Calculated properties

According to rev-vdW-DF2, an ordered monolayer of the carboxylic acid C7H5F9O2 (R-COOH → RCOO* + ½ H2, R = 1H,1H,2H,2H-perfluorohexyl) on bare RuAl(110) (2.28 molecules per nm², 2 per cell) (remark: not checked against measurements; r2SCAN+rVV10's magnetism here may be an artefact) has a reaction energy per molecule (from the uncoated surface and the gas, negative if favourable) of -1.69 eV, a reaction energy per area (from the uncoated surface and the gas, negative if favourable) of -3.9 eV/nm² and a work function of the uncoated surface of 4.95 eV.
At the r2SCAN+rVV10 level, B1-phase Zn0.67Mg0.33O with Ga occupying 4.17% of the cation sites and 2.08% of the cation sites vacant for charge compensation (unstressed, disorder represented by a single Zn29Mg16Ga2O48 quasirandom cell) shows an effective coordination number of O of 5.8 and a mean bond length of O of 2.108 Å.
According to RPBE//rev-vdW-DF2, the reaction NH3* → NH2* + H* on Mo(321) precovered with 2.4 (Cp) per nm² (1.67 nm² cell) (remark: the layer rearranges into a lower form than its reference; the layer has a lower arrangement that the search missed) has a reverse activation barrier from the separately adsorbed products of 2.15 eV.
According to r2SCAN+rVV10, zirconium-doped wurtzite Zn0.67Mg0.33O (4.17% of the cation sites) with 4.17% compensating cation vacancies (0 GPa, one Zn28Mg16Zr2O48 quasirandom supercell, spatially uniform +P to −P switching through P6_3/mmc) has a volume per cation site (at the transition state) of 22.82 Å³, a c/a ratio (at the transition state) of 1.338 and a calculated band gap (at the transition state) of 2.24 eV.
According to ωB97M-V/SMD//B3LYP-D4, the aqueous cleavage of the Si-Ge bond of Si(OH)-Ge at a corner of a ten-atom cage cut from silicon and capped with H, as on a (111) face, with Si elsewhere (a cluster model of SiGe) by HF (microsolvated by 3 extra waters, 1 mol/L etchant, associative route) (remark: this method missed its lab check; no saddle was found, so a constrained structure stands in for it) has a Gibbs energy of the second transition state relative to the separated reactants (Si-Ge breaks, 25 °C) of 64.0 kJ/mol.
At the ωB97M-V//ωB97X-D3(BJ) level, gaseous Co(NO)(thf) (name: nitrosyl(tetrahydrofuran)cobalt) (remark: not checked against measurements; spin-contaminated) shows an adiabatic electron affinity (the anion is in loosely held pieces) of 0.22 eV.
According to r2SCAN+rVV10, Zn_5 on Ru(0001) with every fcc hollow filled by H (remark: this method missed its lab check; reactions weren't searched for, so a lower one may exist) has an energy of a form that breaks surface bonds, relative to the lowest intact form of -0.03 eV.
According to r2SCAN+rVV10, wurtzite ZnO with 8.33% Li on the cation sublattice compensated by V_O on 4.17% of O sites (zero stress, one Zn44Li4O46 SQS supercell, best unconstrained minimum-energy path found for switching 48 f.u.) has a volume per cation site (at the transition state) of 23.95 Å³, a c/a ratio (at the transition state) of 1.612 and a calculated band gap (at the transition state) of 1.18 eV.